r2SCAN-L gives neutral antisite vanadium on the Al sublattice in V4MoAl in P4/mmm (supercell of 24 atoms) a near-Fermi-level density of states (DOS, window half-width ≈ 0.4 eV) of 1.088 states/eV per atom.

r2SCAN+rVV10 gives the point defect Sb_{Pb} in Rb2CdPb in Cmcm (site fraction 1/8) (remark: doubtful) a ΔE_sub of -0.76 eV.

DFT (r2SCAN) gives Pd2AgAuSb8 in I4/mmm a ΔHf of -0.03 eV atom⁻¹.

N12 gives AuSi15C16 in Cm a maximum local spin moment of 0.551 μ_B.

DFT-PBEsol predicts that Ag6NbSbSe6Te2 in R3m has an Ag3NbSe3Te–Ag3SbSe3Te mixing energy (R3m endmembers as reference) of -0.903 meV per atom.

DFT (LDA) gives an isolated sheet of SrMgBiI in R-3m (1-layer) a cleavage energy of 0.14 J/m².

hybrid DFT (HSE06) gives ordered Cd0.5Hg0.125Zn0.375Se in Cm a computed max. energy gap near EF of 1.336 eV and a computed energy gap between occupied and unoccupied states of 1.336 eV.

HSEsol predicts that Zr substituting for Nb (14-fold site) in Nb3N in Pnma (1 in 24) has a near-Fermi-level density of states (DOS, window half-width ≈ 0.4 eV) of 0.369 states/eV per atom.